First-principles data

bixbyite In2O3 (Ia-3), Se on O's site, neutral, 1e20 defects/cm³ by PBEsol (partly with r2SCAN force constants) + T-matrix and Boltzmann transport (remark: the same calculation in r2SCAN missed its lab check) -> average rate of phonon scattering by defects at 0.5 THz 0.055 ns⁻¹, average rate of phonon scattering by defects at 1 THz 1.0 ns⁻¹, average rate of phonon scattering by defects at 1.5 THz 11 ns⁻¹, average rate of phonon scattering by defects at 2 THz 77 ns⁻¹, average rate of phonon scattering by defects at 3 THz 91 ns⁻¹, average rate of phonon scattering by defects at 4 THz 80 ns⁻¹
diamond (C), interstitial H atom, neutral charge state, 1 unpaired electron, defect concentration 1 × 10²⁰ cm⁻³ by r2SCAN + T-matrix and Boltzmann transport (remark: this method missed its lab check; leaves out scattering by the defect's spin or reorientation) -> average rate of phonon scattering by defects at 4 THz 0.060 ns⁻¹, average rate of phonon scattering by defects at 6 THz 0.33 ns⁻¹, average rate of phonon scattering by defects at 8 THz 1.2 ns⁻¹, average rate of phonon scattering by defects at 12 THz 10 ns⁻¹, average rate of phonon scattering by defects at 16 THz 83 ns⁻¹, average rate of phonon scattering by defects at 24 THz 63 ns⁻¹
rock-salt MgO, Mn dopant on a Mg site, charge state 0, 5 unpaired spins, defect concentration 1e20 cm⁻³ by r2SCAN + T-matrix and Boltzmann transport (remark: this method missed its lab check; leaves out scattering by the defect's spin or reorientation) -> average rate of phonon scattering by defects at 2 THz 0.18 ns⁻¹, average rate of phonon scattering by defects at 3 THz 1.2 ns⁻¹, average rate of phonon scattering by defects at 4 THz 6.4 ns⁻¹, average rate of phonon scattering by defects at 6 THz 160 ns⁻¹, average rate of phonon scattering by defects at 8 THz 42 ns⁻¹, average rate of phonon scattering by defects at 12 THz 64 ns⁻¹
B3 AlP, interstitial H atom, 1×10²⁰ cm⁻³ of defects in the +1 charge state, neglecting phonon-carrier scattering by PBEsol (partly with r2SCAN force constants) + T-matrix and Boltzmann transport (remark: the same calculation in r2SCAN missed its lab check on dopants that give free carriers; the defect's scattering is probably a little low; rough, as an atom is too loosely held to be harmonic; rough, as it relaxed to another structure than r2SCAN's; that move may be an artifact of one k-point) -> average rate of phonon scattering by defects at 1 THz 1.5 ns⁻¹, average rate of phonon scattering by defects at 1.5 THz 24 ns⁻¹, average rate of phonon scattering by defects at 2 THz 190 ns⁻¹, average rate of phonon scattering by defects at 3 THz 74 ns⁻¹, average rate of phonon scattering by defects at 4 THz 63 ns⁻¹, average rate of phonon scattering by defects at 6 THz 71 ns⁻¹
wurtzite ZnO (P63mc), Sc on Zn's site, charge +1, no free-carrier scattering, 1e20 defects/cm³ by r2SCAN + T-matrix and Boltzmann transport (remark: this method missed its lab check on dopants that give free carriers; the defect's scattering is probably a little low) -> average rate of phonon scattering by defects at 1.5 THz 2.1 ns⁻¹, average rate of phonon scattering by defects at 2 THz 6.2 ns⁻¹, average rate of phonon scattering by defects at 3 THz 18 ns⁻¹, average rate of phonon scattering by defects at 4 THz 15 ns⁻¹
zinc-blende GaP (F-43m), Ge on P's site, charge -1, no free-carrier scattering, 1e20 defects/cm³ by PBEsol (partly with r2SCAN force constants) + T-matrix and Boltzmann transport (remark: the same calculation in r2SCAN missed its lab check on dopants that give free carriers; the defect's scattering is probably a little low) -> average rate of phonon scattering by defects at 0.5 THz 0.0059 ns⁻¹, average rate of phonon scattering by defects at 1 THz 0.12 ns⁻¹, average rate of phonon scattering by defects at 1.5 THz 1.1 ns⁻¹, average rate of phonon scattering by defects at 2 THz 16 ns⁻¹, average rate of phonon scattering by defects at 3 THz 44 ns⁻¹
cubic BAs, interstitial P atom, 1×10²⁰ cm⁻³ of defects in the -1 charge state, neglecting phonon-carrier scattering by PBEsol (partly with r2SCAN force constants) + T-matrix and Boltzmann transport (remark: the same calculation in r2SCAN missed its lab check on dopants that give free carriers; from a small supercell, whose images affect the defect strongly) -> average rate of phonon scattering by defects at 1.5 THz 0.57 ns⁻¹, average rate of phonon scattering by defects at 2 THz 2.3 ns⁻¹, average rate of phonon scattering by defects at 3 THz 34 ns⁻¹, average rate of phonon scattering by defects at 4 THz 110 ns⁻¹, average rate of phonon scattering by defects at 6 THz 80 ns⁻¹, average rate of phonon scattering by defects at 8 THz 75 ns⁻¹
α-Al₂O₃, interstitial C atom, 1×10²⁰ cm⁻³ of defects in the +4 charge state, neglecting phonon-carrier scattering by PBEsol (partly with r2SCAN force constants) + T-matrix and Boltzmann transport (remark: the same calculation in r2SCAN missed its lab check on dopants that give free carriers; the defect's scattering is probably a little low) -> average rate of phonon scattering by defects at 2 THz 1.4 ns⁻¹, average rate of phonon scattering by defects at 3 THz 6.7 ns⁻¹, average rate of phonon scattering by defects at 4 THz 25 ns⁻¹, average rate of phonon scattering by defects at 6 THz 250 ns⁻¹, average rate of phonon scattering by defects at 8 THz 280 ns⁻¹, average rate of phonon scattering by defects at 12 THz 300 ns⁻¹
4H-SiC (P63mc), P on Si's site, 4H polytype, quasi-cubic (k) Si site, charge +1, no free-carrier scattering, 1e20 defects/cm³ by HSE06 (partly with r2SCAN force constants) + T-matrix and Boltzmann transport (remark: the same calculation in r2SCAN missed its lab check on dopants that give free carriers; the defect's scattering is probably a little low) -> average rate of phonon scattering by defects at 2 THz 0.0042 ns⁻¹, average rate of phonon scattering by defects at 3 THz 0.022 ns⁻¹, average rate of phonon scattering by defects at 4 THz 0.072 ns⁻¹, average rate of phonon scattering by defects at 6 THz 0.49 ns⁻¹, average rate of phonon scattering by defects at 8 THz 2.8 ns⁻¹, average rate of phonon scattering by defects at 12 THz 5.9 ns⁻¹
zinc-blende GeSi, Nb dopant on a Ge site, ordered structure, charge state -1, 2 unpaired electrons, free-carrier scattering neglected, defect concentration 1 × 10²⁰ cm⁻³ by r2SCAN + T-matrix and Boltzmann transport (remark: this method missed its lab check on dopants that give free carriers; leaves out scattering by the defect's spin or reorientation; the real, disordered material conducts heat much less well) -> average rate of phonon scattering by defects at 0.5 THz 0.035 ns⁻¹, average rate of phonon scattering by defects at 1 THz 0.59 ns⁻¹, average rate of phonon scattering by defects at 1.5 THz 3.6 ns⁻¹, average rate of phonon scattering by defects at 2 THz 21 ns⁻¹, average rate of phonon scattering by defects at 3 THz 130 ns⁻¹, average rate of phonon scattering by defects at 4 THz 71 ns⁻¹
ZnInGaO₄ (R3m, #160), Mg dopant on a Zn site, ordered structure, neutral charge state, defect concentration 1×10²⁰ cm⁻³ by PBEsol (partly with r2SCAN force constants) + T-matrix and Boltzmann transport (remark: the same calculation in r2SCAN missed its lab check; the real, disordered material conducts heat much less well) -> average rate of phonon scattering by defects at 0.5 THz 0.0026 ns⁻¹, average rate of phonon scattering by defects at 1 THz 0.044 ns⁻¹, average rate of phonon scattering by defects at 1.5 THz 0.24 ns⁻¹, average rate of phonon scattering by defects at 2 THz 0.89 ns⁻¹, average rate of phonon scattering by defects at 3 THz 13 ns⁻¹, average rate of phonon scattering by defects at 4 THz 24 ns⁻¹
corundum-type Ga₂O₃, Zn dopant on a Ga site, 1×10²⁰ cm⁻³ of defects in the -1 charge state, neglecting phonon-carrier scattering by HSE06 (partly with r2SCAN force constants) + T-matrix and Boltzmann transport (remark: the same calculation in r2SCAN missed its lab check on dopants that give free carriers; the defect's scattering is probably a little low) -> average rate of phonon scattering by defects at 1.5 THz 0.14 ns⁻¹, average rate of phonon scattering by defects at 2 THz 0.48 ns⁻¹, average rate of phonon scattering by defects at 3 THz 4.6 ns⁻¹, average rate of phonon scattering by defects at 4 THz 24 ns⁻¹, average rate of phonon scattering by defects at 6 THz 26 ns⁻¹, average rate of phonon scattering by defects at 8 THz 58 ns⁻¹
alpha-GaN, As dopant on a Ga site, with 1 × 10²⁰ cm⁻³ of charge-neutral defects by PBEsol (partly with r2SCAN force constants) + T-matrix and Boltzmann transport (remark: the same calculation in r2SCAN missed its lab check) -> average rate of phonon scattering by defects at 1 THz 0.23 ns⁻¹, average rate of phonon scattering by defects at 1.5 THz 1.4 ns⁻¹, average rate of phonon scattering by defects at 2 THz 6.9 ns⁻¹, average rate of phonon scattering by defects at 3 THz 120 ns⁻¹, average rate of phonon scattering by defects at 4 THz 64 ns⁻¹, average rate of phonon scattering by defects at 6 THz 50 ns⁻¹
w-AlN, P dopant on an Al site, with 1 × 10²⁰ cm⁻³ of charge-neutral defects by PBEsol (partly with r2SCAN force constants) + T-matrix and Boltzmann transport (remark: the same calculation in r2SCAN missed its lab check) -> average rate of phonon scattering by defects at 2 THz 4.3 ns⁻¹, average rate of phonon scattering by defects at 3 THz 55 ns⁻¹, average rate of phonon scattering by defects at 4 THz 320 ns⁻¹, average rate of phonon scattering by defects at 6 THz 89 ns⁻¹, average rate of phonon scattering by defects at 8 THz 120 ns⁻¹, average rate of phonon scattering by defects at 12 THz 120 ns⁻¹
diamond cubic Si (Fd-3m, #227), substitutional Zn, charge state 0, 2 unpaired spins, defect concentration 1e20 cm⁻³ by HSE06 (partly with r2SCAN force constants) + T-matrix and Boltzmann transport (remark: the same calculation in r2SCAN missed its lab check; leaves out scattering by the defect's spin or reorientation; rough, as its electronic state depends on the k-points) -> average rate of phonon scattering by defects at 1 THz 0.40 ns⁻¹, average rate of phonon scattering by defects at 1.5 THz 2.6 ns⁻¹, average rate of phonon scattering by defects at 2 THz 14 ns⁻¹, average rate of phonon scattering by defects at 3 THz 330 ns⁻¹, average rate of phonon scattering by defects at 4 THz 150 ns⁻¹, average rate of phonon scattering by defects at 6 THz 130 ns⁻¹